First-principles data

Task: estimate the rev-vdW-DF2 result for cadmium(II) chloride (CdCl2) (R-3m).
Answer: shear modulus (Hill average) 10.48 GPa, Young's modulus (Hill average) 27.09 GPa, elastic constant C11 53.23 GPa, elastic constant C12 20.60 GPa and elastic constant C13 11.54 GPa

Q: What does PET-MAD-S 1.6 (machine-learned potential) give for elpasolite cesium sodium yttrium chloride (at the lattice parameters of Cs2NaLaCl6)?
A: The shear modulus (Hill average) is 9.68 GPa, the Young's modulus (Hill average) is 23.71 GPa, the elastic constant C11 is 30.39 GPa, the elastic constant C12 is 6.37 GPa, the elastic constant C44 is 8.37 GPa and the Poisson's ratio (Hill average) is 0.225.

Q: What does PET-OMat-S (machine-learned potential) give for Ru3PtPdNi (Pmm2)?
A: The shear modulus (Hill average) is 120.2 GPa, the Young's modulus (Hill average) is 309.9 GPa, the Poisson's ratio (Hill average) is 0.288, the longitudinal speed of sound in a polycrystal is 5.526 km/s, the transverse speed of sound in a polycrystal is 3.014 km/s and the elastic Debye temperature is 416.6 K.

Q: What does PET-OMAD-S (machine-learned potential) give for scheelite-type yttrium arsenate?
A: The shear modulus (Hill average) is 63.41 GPa, the Young's modulus (Hill average) is 166.8 GPa, the elastic constant C11 is 251.6 GPa, the elastic constant C12 is 140.4 GPa, the elastic constant C13 is 93.04 GPa and the elastic constant C33 is 212.9 GPa.

Q: What does PET-MAD-S 1.6 (machine-learned potential) give for RuBi2 (Pnnm) (at the lattice parameters of RuSb2)?
A: The shear modulus (Hill average) is 77.28 GPa, the Young's modulus (Hill average) is 202.6 GPa, the Poisson's ratio (Hill average) is 0.310, the longitudinal speed of sound in a polycrystal is 4.593 km/s, the transverse speed of sound in a polycrystal is 2.408 km/s and the elastic Debye temperature is 288.1 K.

Task: estimate the MACE-MPA-0 (machine-learned potential) result for selenium (Se) (Pm-3m).
Answer: shear modulus (Hill average) 14.36 GPa, Young's modulus (Hill average) 40.26 GPa, elastic constant C11 96.56 GPa, elastic constant C12 53.73 GPa, elastic constant C44 10.94 GPa and Poisson's ratio (Hill average) 0.401
In the lab, Se (amorphous) shows a shear modulus of 3.69 GPa (derived from measured elastic constants), a Young's modulus of 10 GPa and a Poisson's ratio of 0.331 (298 K).

Task: estimate the rigid-ion Morse (force field) result for Ba2Zr2Ge3O12 (R-3).
Answer: shear modulus (Hill average) 55.07 GPa, Young's modulus (Hill average) 147.5 GPa, elastic constant C11 260.3 GPa, elastic constant C12 147.1 GPa, elastic constant C13 95.26 GPa and elastic constant C33 203.4 GPa

Task: estimate the BLYP result for titanium orthosilicate (TiSiO4) (F-43m).
Answer: shear modulus (Hill average) 25.23 GPa, Young's modulus (Hill average) 70.12 GPa, elastic constant C11 128.0 GPa, elastic constant C12 94.55 GPa and elastic constant C44 33.24 GPa

Q: What does PET-OMAD-S (machine-learned potential) give for SnSi6C3 (Cm)?
A: The shear modulus (Hill average) is 63.34 GPa, the Young's modulus (Hill average) is 162.5 GPa, the Poisson's ratio (Hill average) is 0.283, the longitudinal speed of sound in a polycrystal is 7.313 km/s, the transverse speed of sound in a polycrystal is 4.026 km/s and the elastic Debye temperature is 557.8 K.

Q: What does MACE-MPA-0 (machine-learned potential) give for MgTiCo6C2 (P4/mmm)?
A: The shear modulus (Hill average) is 85.57 GPa, the Young's modulus (Hill average) is 223.6 GPa, the elastic constant C11 is 359.6 GPa, the elastic constant C12 is 111.0 GPa, the elastic constant C13 is 112.5 GPa and the elastic constant C33 is 344.6 GPa.

Task: estimate the SevenNet-l3i5 (machine-learned potential) result for CuInHfTiO6 (R3).
Answer: shear modulus (Hill average) 45.91 GPa, Young's modulus (Hill average) 123.0 GPa, elastic constant C11 250.1 GPa, elastic constant C12 139.0 GPa, elastic constant C13 77.17 GPa and elastic constant C33 141.0 GPa

Q: What does SevenNet-0 (machine-learned potential) give for CdMnTi2O6 (R3)?
A: The shear modulus (Hill average) is 45.87 GPa, the Young's modulus (Hill average) is 124.7 GPa, the elastic constant C11 is 253.7 GPa, the elastic constant C12 is 136.8 GPa, the elastic constant C13 is 95.47 GPa and the elastic constant C33 is 192.6 GPa.

Q: What does PBE give for GaAlSb2 (P3m1)?
A: The shear modulus (Hill average) is 28.05 GPa, the Young's modulus (Hill average) is 69.88 GPa, the elastic constant C11 is 87.63 GPa, the elastic constant C12 is 29.02 GPa and the elastic constant C13 is 19.52 GPa.

Task: estimate the PET-OMat-S (machine-learned potential) result for TaSi5C6 (P3m1).
Answer: shear modulus (Hill average) 129.4 GPa, Young's modulus (Hill average) 319.9 GPa, elastic constant C11 415.7 GPa, elastic constant C12 94.83 GPa, elastic constant C13 84.99 GPa and elastic constant C33 455.6 GPa

Task: estimate the PET-OMat-S (machine-learned potential) result for Ga4TeSeS2 (Pm).
Answer: shear modulus (Hill average) 13.20 GPa, Young's modulus (Hill average) 34.65 GPa, Poisson's ratio (Hill average) 0.312, longitudinal speed of sound in a polycrystal 3.387 km/s, transverse speed of sound in a polycrystal 1.770 km/s and elastic Debye temperature 196.3 K

Q: What does PBE+D3(BJ) give for ε-InSe (P-6m2)?
A: The shear modulus (Hill average) is 14.43 GPa, the Young's modulus (Hill average) is 36.69 GPa, the elastic constant C11 is 61.65 GPa, the elastic constant C12 is 22.35 GPa and the elastic constant C13 is 13.44 GPa.